When H_O in a stack of (010)-oriented m-HfO2 between (001)-oriented TiN electrodes with an O excess of 3.7 nm⁻² (10.0 Å from the electrode's outer plane at interface 1, in the monoclinic HfO2, at a site bonded to 3 Hf, 9.4×10¹³ per cm²) is calculated with HSE06 (remark: one site in one model), the charge state of the defect when the electrode sets the Fermi level is 1 e, the Bader charge transfer from defect to electrode, in electrons gained by the electrode is 0.58, the length of the shortest bond formed by the H atom, with Hf is 2.12 Å and the net Bader charge of the H atom is -0.64 e.